First-principles data

r²SCAN gives α-Ge₃N₄ a computed widest band gap in the vicinity of the Fermi level of 2.712 eV and a computed HOMO-LUMO gap of 2.712 eV. PET-OMat-S (machine-learned potential) predicts that Ni₂PdPtSi₂Ge₂ in Pm has a ΔEf of -0.42 eV atom⁻¹. GGA-PBEsol predicts that Mg₂LiNaF₆ in Amm2 (remark: doubtful) has a direction-averaged hole mass mh (harmonic mean) of 2.218 m_e. r²SCAN gives HgCd₂S₃ in P3m1 a volume of 25.6 Å³/atom.